DFT results

Q: What does r2SCAN+rVV10, harmonic give for K4Hg2PoSe (I41/amd)?
A: The lowest zone-center optical phonon frequency from r2SCAN (imaginary modes shown as negative) is 20 cm-1, the maximum Γ-point phonon frequency ω_max (r²SCAN, no non-analytic term correction) is 149 cm-1, the lowest phonon frequency at cell-doubling wave vectors from r2SCAN (negative values denote imaginary modes) is 20 cm-1, the largest-magnitude imaginary frequency in the r2SCAN phonon spectrum (shown as negative, 0 if none) is 0 cm-1, the highest phonon frequency calculated with r2SCAN is 150 cm-1 and the mean vibrational frequency from the r²SCAN functional is 81 cm-1.